At the r2SCAN + T-matrix and Boltzmann transport level, a substitutional Na impurity at the Si site (NaSi) in 3C-carborundum (neutral charge state, spin magnetic moment 3 μ<sub>B</sub>) (remark: this method missed its lab check; leaves out scattering by the defect's spin or reorientation; may not be converged in the phonon mesh; the change in the bonds probably reaches beyond the atoms calculated; rough, as it's largely extrapolated to long waves) shows a lattice thermal conductivity κ<sub>L</sub> (300 K, 1e21 defects/cm³) of 87.1 W/(m K). According to r2SCAN + T-matrix and Boltzmann transport, Al on Zn's site in ZnInGaO4 (R3m) (ordered model, charge +1, no free-carrier scattering, 1e20 defects/cm³, averaged over directions) (remark: this method missed its lab check on dopants that give free carriers; the defect's scattering is probably a little low; the real, disordered material conducts heat much less well) has a LTC at room temperature with the defect modelled solely by changes in interatomic force constants of 23.1 W/(m K).